Simulation summary

## fluorinated α-Al2O3(1-102), with 8.2 terminal F and 8.2 bridging F per nm², surface Al atom (bonded to 3 F and 3 O; 1.6 Å below the surface's top heavy atom; one of 10 alike)
r2SCAN+rVV10 results
remark: the surface is metastable, as it has a lower form
distance from Al to its nearest bonded F neighbour: 1.62 Å
Al-F bond length (max): 2.04 Å
distance from Al to its nearest bonded O neighbour: 1.86 Å
Al-O bond length (max): 2.16 Å